With PBEsol, we obtain for Ru on Nb's site next to a vacancy of Nb in Nb in Im-3m (in the lowest form on its migration path) (remark: this method missed its lab check) a minimum principal component of the elastic dipole tensor (positive = expansive) of -15.0 eV, an intermediate principal elastic dipole component (sign convention: positive = expansive) of -15.0 eV and an elastic dipole tensor, max. principal value (> 0 for expansion) of -13.9 eV.
With DD-r2SCAN, we obtain for a defect pair of a F-on-O substitution and a Zn-on-Ga substitution (FO–ZnGa) in beta-gallium oxide in No. 12 (in its lowest form at each charge) (remark: not checked against measurements) a lowest eigenvalue of the elastic dipole tensor in charge state 0 (positive for lattice expansion) of 2.6 eV, a middle principal value of the elastic dipole tensor Pij at q = 0 (positive = expands the crystal) of 3.8 eV and an elastic dipole tensor, max. principal value (q = 0, > 0 for expansion) of 4.4 eV.
Calculations on a defect pair of an Al-on-Hf substitution and a Si-on-Hf substitution (AlHf–SiHf) in ordered Hf0.5Zr0.5O2 in No. 7 (an ordered alloy, in its lowest form at each charge) with HSE06 (remark: not checked against measurements) yield a minimum principal component of the elastic dipole tensor, charge state -1, Fermi level at the valence band maximum (positive for expansion) of -12.7 eV, an intermediate principal value of the elastic dipole tensor (positive = expansive) for charge state -1, Fermi level at the VBM of 5.5 eV and a P1 in the -1 charge state for EF = Ev (elastic dipole principal values ordered P1 ≥ P2 ≥ P3, positive for dilatation of the crystal) of 12.4 eV.
With DD-r2SCAN, we obtain for a defect pair of an As-on-Si substitution and a C-on-O substitution (AsSi–CO) in α-quartz silica (in its lowest form at each charge) (remark: not checked against measurements) a minimum principal component of the elastic dipole tensor, charge state -1, Fermi level at the valence band maximum (positive for expansion) of -3.0 eV, an intermediate principal value of the elastic dipole tensor (positive = expansive) for charge state -1, Fermi level at the VBM of 6.9 eV and a P1 in the -1 charge state for EF = Ev (elastic dipole principal values ordered P1 ≥ P2 ≥ P3, positive for dilatation of the crystal) of 18.4 eV.
With r2SCAN, we obtain for a defect pair of a Mg-on-In substitution and a W-on-In substitution (MgIn–WIn) in bixbyite indium oxide in No. 206 (in its lowest form at each charge) (remark: not checked against measurements) a minimum principal component of the elastic dipole tensor, charge state +2, Fermi level at the valence band maximum (positive for expansion) of -6.8 eV, an intermediate principal value of the elastic dipole tensor (positive = expansive) for charge state +2, Fermi level at the VBM of -6.4 eV and a P1 in the +2 charge state for EF = Ev (elastic dipole principal values ordered P1 ≥ P2 ≥ P3, positive for dilatation of the crystal) of -5.4 eV.
With PBEsol, we obtain for H in an interstitial position (H_i) in zirconium silicate in No. 141 (in the lowest form on its migration path) (remark: not checked against measurements) a minimum principal component of the elastic dipole tensor, charge state -1, Fermi level at the valence band maximum (positive for expansion) of -1.9 eV, an intermediate principal value of the elastic dipole tensor (positive = expansive) for charge state -1, Fermi level at the VBM of 4.1 eV and a P1 in the -1 charge state for EF = Ev (elastic dipole principal values ordered P1 ≥ P2 ≥ P3, positive for dilatation of the crystal) of 12.5 eV.
Calculations on a defect pair of a substitutional S impurity and Ni in an interstitial position (S_Si–Ni_i) in diamond cubic silicon in No. 227 (in its lowest form at each charge) with DD-r2SCAN yield a minimum principal component of the elastic dipole tensor, charge state +1, Fermi level at the valence band maximum (positive for expansion) of 0.1 eV, an intermediate principal value of the elastic dipole tensor (positive = expansive) for charge state +1, Fermi level at the VBM of 1.7 eV and a P1 in the +1 charge state for EF = Ev (elastic dipole principal values ordered P1 ≥ P2 ≥ P3, positive for dilatation of the crystal) of 9.5 eV.
With DD-r2SCAN, we obtain for a defect pair of a Mg-on-B substitution and H in an interstitial position (Mg_B–H_i) in boron nitride in No. 216 (in its lowest form at each charge) (remark: not checked against measurements) a minimum principal component of the elastic dipole tensor, charge state -2, Fermi level at the valence band maximum (positive for expansion) of 35.8 eV, an intermediate principal value of the elastic dipole tensor (positive = expansive) for charge state -2, Fermi level at the VBM of 36.8 eV and a P1 in the -2 charge state for EF = Ev (elastic dipole principal values ordered P1 ≥ P2 ≥ P3, positive for dilatation of the crystal) of 41.7 eV.
With HSEsol, we obtain for a defect pair of a Be-on-Si substitution and O in an interstitial position (Be_Si–O_i) in 4H-silicon carbide in No. 186 (in its lowest form at each charge) (remark: not checked against measurements) a minimum principal component of the elastic dipole tensor, charge state -1, Fermi level at the valence band maximum (positive for expansion) of 4.4 eV, an intermediate principal value of the elastic dipole tensor (positive = expansive) for charge state -1, Fermi level at the VBM of 5.9 eV and a P1 in the -1 charge state for EF = Ev (elastic dipole principal values ordered P1 ≥ P2 ≥ P3, positive for dilatation of the crystal) of 25.1 eV.
Calculations on Mg on In's site next to P on In's site in zinc-blende InP in F-43m (in its lowest form at each charge) with DD-r2SCAN yield a lowest eigenvalue of the elastic dipole tensor in charge state 0 (positive for lattice expansion) of -9.4 eV, a middle principal value of the elastic dipole tensor Pij at q = 0 (positive = expands the crystal) of -8.2 eV and an elastic dipole tensor, max. principal value (q = 0, > 0 for expansion) of -0.5 eV.
With HSE06, we obtain for a Tc-on-Si substitution (TcSi) in zinc blende Si0.5Ge0.5 (an ordered alloy, in its lowest form at each charge) (remark: not checked against measurements) a lowest eigenvalue of the elastic dipole tensor in charge state 0 (positive for lattice expansion) of 1.0 eV, a middle principal value of the elastic dipole tensor Pij at q = 0 (positive = expands the crystal) of 1.0 eV and an elastic dipole tensor, max. principal value (q = 0, > 0 for expansion) of 2.1 eV.
With HSE06, we obtain for a defect pair of a Cd-on-Ga substitution and a Ga monovacancy (CdGa–VGa) in zinc blende gallium phosphide in No. 216 (in its lowest form at each charge) (remark: the pair may not be bound; not checked against measurements) a minimum principal component of the elastic dipole tensor, charge state -4, Fermi level at the valence band maximum (positive for expansion) of -1.8 eV, an intermediate principal value of the elastic dipole tensor (positive = expansive) for charge state -4, Fermi level at the VBM of -1.0 eV and a P1 in the -4 charge state for EF = Ev (elastic dipole principal values ordered P1 ≥ P2 ≥ P3, positive for dilatation of the crystal) of -0.2 eV.
With DD-r2SCAN, we obtain for Al on Si's site next to interstitial H in Si2N2O in Cmc21 (in its lowest form at each charge) (remark: not checked against measurements) a lowest eigenvalue of the elastic dipole tensor in charge state 0 (positive for lattice expansion) of 1.2 eV, a middle principal value of the elastic dipole tensor Pij at q = 0 (positive = expands the crystal) of 4.4 eV and an elastic dipole tensor, max. principal value (q = 0, > 0 for expansion) of 6.4 eV.
With r2SCAN, we obtain for Ag in an interstitial position (Ag_i) in cubic scandium oxide in No. 206 (in the lowest form on its migration path) (remark: a rival form or path lies close; not checked against measurements) a minimum principal component of the elastic dipole tensor, charge state +1, Fermi level at the valence band maximum (positive for expansion) of 13.7 eV, an intermediate principal value of the elastic dipole tensor (positive = expansive) for charge state +1, Fermi level at the VBM of 17.6 eV and a P1 in the +1 charge state for EF = Ev (elastic dipole principal values ordered P1 ≥ P2 ≥ P3, positive for dilatation of the crystal) of 17.6 eV.
With PBEsol, we obtain for Zn in an interstitial position (Zn_i) in periclase (magnesium oxide) (in the lowest form on its migration path) (remark: not checked against measurements) a lowest eigenvalue of the elastic dipole tensor in charge state 0 (positive for lattice expansion) of 25.8 eV, a middle principal value of the elastic dipole tensor Pij at q = 0 (positive = expands the crystal) of 25.8 eV and an elastic dipole tensor, max. principal value (q = 0, > 0 for expansion) of 39.0 eV.
Calculations on a defect pair of an As-on-N substitution and a Ca-on-Ga substitution (AsN–CaGa) in hexagonal gallium nitride (in its lowest form at each charge) with r2SCAN (remark: not checked against measurements) yield a minimum principal component of the elastic dipole tensor, charge state +1, Fermi level at the valence band maximum (positive for expansion) of 21.4 eV, an intermediate principal value of the elastic dipole tensor (positive = expansive) for charge state +1, Fermi level at the VBM of 34.0 eV and a P1 in the +1 charge state for EF = Ev (elastic dipole principal values ordered P1 ≥ P2 ≥ P3, positive for dilatation of the crystal) of 41.0 eV.
Calculations on a defect pair of a Hf-on-Al substitution and an Al monovacancy (HfAl–VAl) in theta-alumina (in the lowest form on its migration path) with PBEsol (remark: a rival form or path lies close; not checked against measurements) yield a minimum principal component of the elastic dipole tensor, charge state -2, Fermi level at the valence band maximum (positive for expansion) of 3.8 eV, an intermediate principal value of the elastic dipole tensor (positive = expansive) for charge state -2, Fermi level at the VBM of 11.4 eV and a P1 in the -2 charge state for EF = Ev (elastic dipole principal values ordered P1 ≥ P2 ≥ P3, positive for dilatation of the crystal) of 20.8 eV.
Calculations on a defect pair of a F-on-O substitution and a Hf-on-La substitution (FO–HfLa) in hexagonal lanthanum oxide (in its lowest form at each charge) with HSE06 (remark: not checked against measurements) yield a minimum principal component of the elastic dipole tensor, charge state +2, Fermi level at the valence band maximum (positive for expansion) of -6.7 eV, an intermediate principal value of the elastic dipole tensor (positive = expansive) for charge state +2, Fermi level at the VBM of -5.0 eV and a P1 in the +2 charge state for EF = Ev (elastic dipole principal values ordered P1 ≥ P2 ≥ P3, positive for dilatation of the crystal) of -1.6 eV.
Calculations on a defect pair of a Li-on-Al substitution and a Si-on-Al substitution (LiAl–SiAl) in wurtzite aluminum nitride in No. 186 (in its lowest form at each charge) with HSE06 (remark: not checked against measurements) yield a lowest eigenvalue of the elastic dipole tensor in charge state 0 (positive for lattice expansion) of -3.6 eV, a middle principal value of the elastic dipole tensor Pij at q = 0 (positive = expands the crystal) of 0.3 eV and an elastic dipole tensor, max. principal value (q = 0, > 0 for expansion) of 2.1 eV.
Calculations on a defect pair of a B-on-Si substitution and a Ti-on-Hf substitution (BSi–TiHf) in hafnium silicate in No. 141 (in its lowest form at each charge) with DD-r2SCAN (remark: the pair may not be bound; the supercell may bias an open shell's anisotropy; not checked against measurements) yield a minimum principal component of the elastic dipole tensor, charge state -3, Fermi level at the valence band maximum (positive for expansion) of 0.7 eV, an intermediate principal value of the elastic dipole tensor (positive = expansive) for charge state -3, Fermi level at the VBM of 1.6 eV and a P1 in the -3 charge state for EF = Ev (elastic dipole principal values ordered P1 ≥ P2 ≥ P3, positive for dilatation of the crystal) of 6.1 eV.
With HSEsol, we obtain for a defect pair of a Ca-on-Y substitution and a Hf-on-Y substitution (CaY–HfY) in bixbyite yttrium oxide (in its lowest form at each charge) (remark: the supercell may bias an open shell's anisotropy; unreliable, as a carrier is only weakly bound; not checked against measurements) a minimum principal component of the elastic dipole tensor, charge state -1, Fermi level at the valence band maximum (positive for expansion) of -4.1 eV, an intermediate principal value of the elastic dipole tensor (positive = expansive) for charge state -1, Fermi level at the VBM of -3.4 eV and a P1 in the -1 charge state for EF = Ev (elastic dipole principal values ordered P1 ≥ P2 ≥ P3, positive for dilatation of the crystal) of -0.6 eV.
Calculations on Sb in an interstitial position (Sb_i) in m-zirconia (in the lowest form on its migration path) with HSE06 (remark: a rival form or path lies close; not checked against measurements) yield a minimum principal component of the elastic dipole tensor, charge state -1, Fermi level at the valence band maximum (positive for expansion) of 23.1 eV, an intermediate principal value of the elastic dipole tensor (positive = expansive) for charge state -1, Fermi level at the VBM of 24.8 eV and a P1 in the -1 charge state for EF = Ev (elastic dipole principal values ordered P1 ≥ P2 ≥ P3, positive for dilatation of the crystal) of 29.4 eV.
With r2SCAN, we obtain for a defect pair of a Zn-on-Cu substitution and a Cu monovacancy (ZnCu–VCu) in cuprite (cuprous oxide) (in its lowest form at each charge) (remark: not checked against measurements) a lowest eigenvalue of the elastic dipole tensor in charge state 0 (positive for lattice expansion) of -18.6 eV, a middle principal value of the elastic dipole tensor Pij at q = 0 (positive = expands the crystal) of -14.6 eV and an elastic dipole tensor, max. principal value (q = 0, > 0 for expansion) of -14.2 eV.
Calculations on Pd in an interstitial position (Pd_i) in zinc blende gallium arsenide in No. 216 (in the lowest form on its migration path) with r2SCAN (remark: a rival form or path lies close; this method missed its lab check) yield a lowest eigenvalue of the elastic dipole tensor in charge state 0 (positive for lattice expansion) of 6.1 eV, a middle principal value of the elastic dipole tensor Pij at q = 0 (positive = expands the crystal) of 7.3 eV and an elastic dipole tensor, max. principal value (q = 0, > 0 for expansion) of 7.3 eV.